Computed values

CuAlW5Ti (Pmm2)
functional: SevenNet-0 (machine-learned potential)
E_mix (ref. TiW5Al2 and TiW5Cu2, both P-4m2): -47.36 meV/atom